Calculated properties

Task: estimate the DFT (PBEsol) result for cubic TiC (under an applied pressure of 9 GPa).
Answer: theoretical E_gap 0.00 eV